First-principles data

1. isolated neutral Al–Pb atom pair, lowest electronic state found, relative to the separate atoms: scalar-relativistic ωB97M-V (remark: not checked against measurements) interatomic potential energy U(r) at r = 0.25 Å 9995.3 eV, interatomic potential energy U(r) at r = 0.3 Å 6427.6 eV, interatomic potential energy U(r) at r = 0.35 Å 4345.3 eV, interatomic potential energy U(r) at r = 0.4 Å 3041.5 eV, interatomic potential energy U(r) at r = 0.45 Å 2174.7 eV, interatomic potential energy U(r) at r = 0.5 Å 1584.2 eV
2. gas-phase reaction Te(OiPr)2 → TeH(OiPr) + Me2CO: PBE0-D3(BJ) (remark: not checked against measurements) ΔH^‡(298 K), single step 167.0 kJ/mol, one-step activation entropy at 298 K and 1 bar 6 J/(mol K)
3. monoclinic hafnium oxide (space group P21/c), interstitial Ru, in its lowest form at each charge: HSE06 (remark: the spin is unsure; the supercell may bias an open shell's anisotropy; not checked against measurements) ε(+2/+1) − E_VBM at ΔV/V = -1.5% (hydrostatic) 2.694 eV, ε(+2/+1) − E_VBM at ΔV/V = +1.5% (hydrostatic) 2.723 eV, CTL (+2/+1) referenced to the valence band edge, -2% in-plane biaxial strain on (001) 2.729 eV, CTL (+2/+1) referenced to the valence band edge, +2% in-plane biaxial strain on (001) 2.725 eV, CTL (+2/+1) referenced to the valence band edge at -1% strain, uniaxial loading along [100] 2.735 eV, CTL (+2/+1) referenced to the valence band edge at +1% strain, uniaxial loading along [100] 2.665 eV
4. isolated neutral Nb–Tl atom pair, lowest electronic state found, relative to the separate atoms: scalar-relativistic ωB97M-V (remark: not checked against measurements; lacks spin-orbit coupling, which matters here) interatomic potential energy U(r) at r = 1.1 Å 181.6 eV, interatomic potential energy U(r) at r = 1.2 Å 120.0 eV, interatomic potential energy U(r) at r = 1.3 Å 80.71 eV, interatomic potential energy U(r) at r = 1.4 Å 54.67 eV, interatomic potential energy U(r) at r = 1.5 Å 37.03 eV, interatomic potential energy U(r) at r = 1.6 Å 25.02 eV